sapphire (alumina), hydrogen-silicon pair (H_i–Si_Al), total magnetic moment 1 μB for q = -1 and 0 μB for q = -2, metastable configuration at q = -2 by HISS (remark: such values missed their lab check) -> emission linewidth at 0 K for hole capture by the -2 charge state 0.85 eV
β-silicon nitride (P63/m, no. 176), vacancy-carbon pair (V_N–C_N), N sites with 3 Si ligands, mean bond length 1.74 Å, and 3 Si ligands, mean bond length 1.74 Å, net spin moment 0 μB when the charge is -2 and 1 μB when it is -3 by DD-r²SCAN (remark: the pair isn't bound at some charges; such values missed their lab check) -> emission linewidth at 0 K for hole capture by the -3 charge state 0.62 eV
4H-SiC (P63mc), O on C's site next to a vacancy of C, on the hexagonal site of C and the quasi-cubic site of C, net spin 1 μB at charge +3 and 0 μB at charge +2 by HSE (remark: one charge is never the lowest (negative U); the pair isn't bound at some charges; such values missed their lab check) -> FWHM at 0 K of the luminescence from electron capture by a centre of charge +3 0.42 eV
monoclinic hafnium oxide, vacancy-nitrogen pair (V_O–N_O), 3-fold Hf-coordinated O site (mean distance 2.08 Å) and 3-fold Hf-coordinated O site (mean distance 2.08 Å), total magnetic moment 0 μB for q = +3 and 1 μB for q = +2, metastable configuration for q = +2 by HSE (remark: one charge is never the lowest (negative U); such values missed their lab check) -> FWHM at 0 K of the luminescence from electron capture by a centre of charge +3 0.48 eV
monoclinic gallium oxide, potassium on the gallium site, Ga sublattice position coordinated by 6 O atoms, mean separation 2.00 Å, total spin magnetization 1 μB (charge state -1), 0 μB (charge state -2) by DD-r²SCAN (remark: one charge is never the lowest (negative U); the host also self-traps holes; such values missed their lab check) -> emission linewidth at 0 K for hole capture by the -2 charge state 0.54 eV